First-principles data

| Formula | Symmetry | System | Theory | Result |
|---|---|---|---|---|
| GeSiCSn | R3m | arsenic dopant on a tin site, substituted fraction x = 1/7 | MACE-MPA-0 (machine-learned potential) | ΔE_sub 0.96 eV |
| Ni₃Fe₂Ru | P4/mmm | (110)-oriented surface, t_film = 5.3 Å | DFT (PBEsol) | E_surf 2.73 J m-2 |